formula & symmetry & method & remark & energy of formation [eV/atom] \\
\hline
LiAlS2 & R-3m & DFT-PBEsol & - & -1.3 \\
Ni2Si3 & P63/mmc & DFT-r2SCAN & - & -0.4 \\
monoclinic Mg$_2$SnPbS$_2$Se$_2$ & Cm & optB88-vdW & - & -1.1 \\
monoclinic Au$_{10}$ZnAg & C2/m & PBEsol+D3(BJ) & doubtful: it includes the strain energy of another functional's geometry & 0.0 \\
rhombohedral Ga$_2$SnI$_6$ & R3 & DFT-r2SCAN & doubtful: it includes the strain energy of another functional's geometry & -0.7 \\
MgY2O4 & Cmce & DFT-HSE06 & - & -3.3 \\
tetragonal PdPtGe & P4/nmm & MS-PBEl & - & -0.5 \\
hexagonal Ba$_2$Zn$_2$SiPb & P$\bar{6}$m2 & DFT-r2SCAN & - & -0.5 \\
Cs₂CaMgI₂Br₄ & I4/mmm & MACE-MPA-0+D3(BJ) (machine-learned potential) & - & -2.0 \\
rhombohedral CuSnAsTe & R3m & DFT (LDA) & - & 0.0 \\
tetragonal RuCu$_4$ & I4/mmm & PET-MAD-S 1.6 (machine-learned potential) & - & 0.1 \\
trigonal HfTi$_2$SnC$_4$ & P3m1 & DFT-PBEsol & - & 0.0 \\
trigonal WMoSSe$_3$ & P3m1 & rev-vdW-DF2 & - & -0.7 \\
tetragonal AgInGa$_4$S$_4$Se$_4$ & P$\bar{4}$2m & PET-OMat-S (machine-learned potential) & - & -0.6 \\
hexagonal Mg$_7$Zn & P$\bar{6}$m2 & DFT-HSE06 & doubtful: it includes the strain energy of another functional's geometry & 0.0 \\
orthorhombic Sc$_2$Pd$_2$LiAu & Amm2 & DFT-PBEsol & - & -0.7 \\